At the r2SCAN+rVV10 level, RbMg(NH)(NH₂) (space group Pnma) shows a me* along c of 0.34 m₀, an electron effective mass me* along the b direction of 0.39 m₀ and an electron effective mass along a of 0.42 m₀.
At the r2SCAN+rVV10 level, RbLiBe2Br6 (space group R-3) shows a basal-plane hole effective mass of 7.0 m₀ and a hole effective mass along c of 18 m₀.
According to r²SCAN, SrNiIrSn₂ (space group I-4m2) has an average Bader charge of Sr of 1.41 e, an average Bader charge of Ni of -0.23 e, an average Bader charge of Ir of -1.18 e and an average Bader charge of Sn of 0.00 e.
At the HSE level, ZnMn3O7 (space group R-3) shows a calculated band-gap energy of 3.4 eV.
According to HSE, MnZrO₄ (space group P2/c) has a calculated band-gap energy of 3.1 eV.
At the r²SCAN level, GdYO₂ (space group R-3m) shows an ε2 at 0.5 eV excluding the intraband (Drude) term of 32, an ε2 at 0.75 eV excluding the intraband (Drude) term of 18, an ε2 at 1 eV excluding the intraband (Drude) term of 12, an ε2 at 1.25 eV excluding the intraband (Drude) term of 10, an ε2 at 1.5 eV excluding the intraband (Drude) term of 12 and an ε2 at 2 eV excluding the intraband (Drude) term of 6.7.
At the r2SCAN+rVV10 level, In₃SbSe₆ (space group P2₁/m) shows an average Bader charge of In of 1.19 e, an average Bader charge of Sb of 1.04 e and an average Bader charge of Se of -0.77 e.
According to r²SCAN, LaMg2PtGa (space group I4mm) has an absolute value of the nuclear quadrupole coupling constant of magnesium of 4.25 MHz, a highest nuclear quadrupole resonance frequency of magnesium of 1.20 MHz, an EFG Vzz (Ga) of -3.91 ×10²¹ V/m², a quadrupole asymmetry parameter for gallium of 0.00, an absolute value of the nuclear quadrupole coupling constant of gallium of 16.2 MHz and a highest nuclear quadrupole resonance frequency of gallium of 8.09 MHz.
According to r²SCAN, Ba2ScTeO6 (space group Fm-3m) has an average interband ε₂ between 800 and 2500 nm of 0.00.
At the r2SCAN+U level, K₂CuP₂O₇ (space group P-42₁m) shows a formation energy of -2.3 eV/atom.
At the r²SCAN level, Cu₁₈Ga (space group R-3) shows an ε2 at 3 eV excluding the intraband (Drude) term of 6.7 and an ε2 at 5 eV excluding the intraband (Drude) term of 6.5.
At the r²SCAN level, Ca₂CuFeO₃Se (space group P4/nmm) shows an average Bader volume of Ca of 12.2 Å3, an average Bader volume of Cu of 13.0 Å3, an average Bader volume of Fe of 7.9 Å3, an average Bader volume of O of 13.8 Å3 and an average Bader volume of Se of 25.9 Å3.
At the r²SCAN level, Ti₅SiSb₃ (space group P6₃/mcm) shows an average Bader volume of Ti of 11.6 Å3, an average Bader volume of Si of 19.2 Å3 and an average Bader volume of Sb of 27.2 Å3.
According to r²SCAN, half-Heusler HfIrAs (space group F-43m) has an average Bader charge of Hf of 1.80 e, an average Bader charge of Ir of -1.39 e and an average Bader charge of As of -0.41 e.
At the r²SCAN level, ZrMn4Si2 (space group P42/mnm) shows a net magnetic moment μ of 0.0 μB/atom.
At the r²SCAN level, NbV₃Mn₄ (space group Pmmm) shows an average Bader charge of Nb of 0.47 e, an average Bader charge of V of 0.60 e and an average Bader charge of Mn of -0.57 e.
At the r2SCAN+rVV10 shifted to the HSE06 gap level, Sb(HF₂)F₄ (space group C2/m) shows a refractive index at 589 nm for light polarized almost perpendicular to the bc plane of 1.42, a RI at 589 nm (along b) of 1.44 and a n(589 nm) at 6° from c of 1.47.
At the r²SCAN level, Ba₂AcNpO₆ (space group P2₁/c) shows a nearest-neighbour bond length d(Np–O) of 2.14 Å, a nearest-neighbour bond length d(Ac–O) of 2.49 Å and a nearest-neighbour bond length d(Ba–O) of 2.65 Å.
At the r²SCAN level, LaScPd4 (space group Cmcm) shows an occupation n_5d per La atom of 2.1, an occupied La 5d band center relative to the Fermi level of -2.44 eV, an occupation n_4f per La atom of 0.2, an occupied La 4f band center relative to the Fermi level of -2.61 eV, an occupation n_3d per Sc atom of 1.6 and an occupied Sc 3d band center relative to the Fermi level of -2.86 eV.
At the r²SCAN level, eta-carbide W₆Co₆C shows an EFG Vzz (W) of 9.95 ×10²¹ V/m², a quadrupole asymmetry parameter for tungsten of 0.25 and an EFG Vzz (C) of 0.00 ×10²¹ V/m².
According to HSE, MgGaSnS4 (space group Imma) has a calculated band-gap energy of 0.0 eV.
At the r2SCAN shifted to the HSE06 gap level, GaAl(BO₃)₂ (space group R-3) shows a refractive index n (λ → ∞) of 1.75, a high-frequency dielectric constant ε∞ of 3.08, a refractive index n (λ = 589 nm) of 1.77, a birefringence Δn at long wavelengths of 0.069, a Δn at 589 nm of 0.072 and an Abbe number (νd) of 80.
According to HSE, C₁₃H₂₀O₄ (space group C2) has a calculated direct gap Eg^dir of 6.63 eV and a calculated energy gap including spin-orbit interaction of 6.60 eV.
At the r²SCAN level, Ti₆AlSi (space group P-6m2) shows a C11 of 174 GPa, a C12 of 138 GPa, a C13 of 72.0 GPa, a C33 of 260 GPa and a C44 of 71.3 GPa.
At the r²SCAN level, Co₄Ga₃Ge (space group P4/mmm) shows an EFG Vzz (Ge) of -2.17 ×10²¹ V/m², a quadrupole asymmetry parameter for germanium of 0.00, an absolute value of the nuclear quadrupole coupling constant of germanium of 10.3 MHz and a highest nuclear quadrupole resonance frequency of germanium of 1.72 MHz.
At the r²SCAN level, TiP4 (space group C2/c) shows a mean Ti spin moment together with the spin it induces in its surroundings of 0.93 μ_B.
According to r²SCAN, Sc₄SbN₃ (space group P6₃/mmc) has a formation energy of -1.8 eV/atom.
According to r2SCAN+rVV10, CaBiS₂Cl (space group C2/m) has a nearest-neighbour bond length d(Bi–S) of 2.61 Å, a nearest-neighbour bond length d(Ca–Cl) of 2.73 Å and a nearest-neighbour bond length d(Ca–S) of 2.77 Å.
At the r²SCAN level, TlBa2PaO6 (space group C2/m) shows a nearest-neighbour bond length d(Pa–O) of 2.16 Å, a nearest-neighbour bond length d(Tl–O) of 2.27 Å and a nearest-neighbour bond length d(Ba–O) of 2.69 Å.
At the r²SCAN level, Au3In2 (space group P-3m1) shows an optical reflectivity R at 450 nm of 74 %, an optical reflectivity R at 550 nm of 70 %, an optical reflectivity R at 633 nm of 73 % and an optical reflectivity R at 650 nm of 74 %.
According to r2SCAN shifted to the HSE06 gap, Na₂AgRuF₈ (space group Cmmm) has a calculated optical absorption onset relative to Eg of 0.00 eV, a direct absorption onset at α = 10 μm⁻¹ of 1.39 eV, an optical absorption coefficient for vertical transitions at a wavelength of 589 nm of 8.4 per μm and an ideal solar cell efficiency η (thickness L = 0.5 μm, direct absorption) of 28.2 %.
At the r2SCAN+U level, Tl2PbCuF6 (space group P-1) shows an occupation n_6p per Pb atom of 0.7, an occupied Pb 6p band center relative to the valence band maximum of -4.08 eV, an occupation n_3d per Cu atom of 9.1, an occupied Cu 3d band center relative to the valence band maximum of -3.21 eV, an occupation n_2p per F atom of 5.6 and an occupied F 2p band center relative to the valence band maximum of -3.16 eV.